Calculated properties

## La2Ir4AsP3 (space group P-4m2), Ge substituting for As, 1 in 4
DFT-r2SCAN results
a-axis lattice constant: 4.214 angstrom
c: 9.781 angstrom
average nearest-neighbor distance at the 4-coordinate dopant site: 2.422 angstrom
ΔV/V (per-atom volumes): -0.110 %